Within r²SCAN, CuZn<sub>2</sub>TeO<sub>6</sub> (space group P2<sub>1</sub>/c) is found to have a calculated band gap of 1.6 eV. Hf<sub>4</sub>O (space group Fdd2) was studied in r²SCAN, where its calculated band gap equals 0.0 eV.